Computed values

When a Gd-on-Al substitution in ordered AlSb₀.₅As₀.₅ (P4̄m2) (ordered phase of the alloy) is calculated with hybrid DFT (HSE06), the dNN(Gd–As) at q = 0 is 2.78 Å and the displacement of Gd from the lattice site in charge state 0 is 0.28 Å.